Within r2SCAN+SOC, triclinic PbMoO6Se in P-1 is found to have a valence spin splitting of 0.00 meV, a valence spin splitting coefficient α of 0.00 eV Å, a conduction spin splitting of 0.00 meV and a conduction spin splitting coefficient α of 0.00 eV Å.
orthorhombic NpScCsS5 in Cmcm was studied in r2SCAN+rVV10, where its sizes of spin moments (with spin-orbit coupling, Np) equals 2.78 μB and its net spin moment (with spin-orbit coupling) equals 2.88 μB per formula unit.
Within DFT-r2SCAN, tetragonal In2Mg2Ac in I4/mmm is found to have a colour CIELAB (L*) of 79, a colour CIELAB (a*) of 1, a colour CIELAB (b*) of 3 and a colour CIELAB (C*) of 3.
Within DFT-r2SCAN, rhombohedral PtCaSr3O6 in R-3c is found to have an electron effective mass of 4.30 m_e.
Zn2In3Ga4 in C2/m was studied in DFT-r2SCAN, where its plasma frequency equals 7.51 eV, its rms Fermi velocity equals 11.0 ×10⁵ m/s, its resistivity times mean free path equals 10.0 ×10⁻¹⁶ Ω m², its lowest plasma frequency equals 6.84 eV, its highest plasma frequency equals 8.08 eV and its resistivity times mean free path along best axis equals 8.68 ×10⁻¹⁶ Ω m².
MgZn2-type Al2Ca was studied in DFT-r2SCAN, where its states at the Fermi level per eV per atom of its element (Ca 3d) equals 0.41 and its states at the Fermi level per eV per atom of its element (Al 3p) equals 0.34.
Within r2SCAN+rVV10, rhombohedral HfSrAs2 in R3m is found to have a plasma frequency of 1.66 eV, a rms Fermi velocity of 4.52 ×10⁵ m/s, a resistivity times mean free path of 87.2 ×10⁻¹⁶ Ω m², a lowest plasma frequency of 1.00 eV, a highest plasma frequency of 1.90 eV and a resistivity times mean free path along best axis of 69.1 ×10⁻¹⁶ Ω m².
Within r2SCAN+U, monoclinic PuCs2B2O7 in C2/c is found to have a magnetic moment of 0.17 μB/atom.